DFT results

compound, case, functional, remark, result
Zn on Al's site near the interface of amorphous Al2O3 on amorphous In3GaZn2O8, "0.7 Å into the amorphous Al2O3 from interface 2, at a site bonded to 5 O", DFT-HSE06, one site in one model; the glass itself may hold the carrier; this method missed its lab check, "vertical charge transition level above the VBM of amorphous In3GaZn2O8 (charge 0 → -1) 1.09 eV; energy gained by relaxing the defect in charge state -1 from the geometry of charge state 0 0.91 eV; 1D configuration coordinate offset ΔQ, charge states 0/-1 4.2 amu^½ Å"
nitrogen substituting for oxygen near the interface of amorphous HfO2 on amorphous In3GaZn2O8, "mixed Ga/In/Zn coordination (1/2/1), 6.4 Å inside a-In3GaZn2O8 from interface 1", DFT-HSE06, one site in one model; a metastable level; the glass itself may hold the carrier; includes a wider rearrangement of the stack; this method missed its lab check; includes rebonding, "vertical charge transition level above the VBM of amorphous In3GaZn2O8 (charge 0 → +1) -0.07 eV; energy gained by relaxing the defect in charge state +1 from the geometry of charge state 0 1.53 eV; 1D configuration coordinate offset ΔQ, charge states +1/0 12.0 amu^½ Å"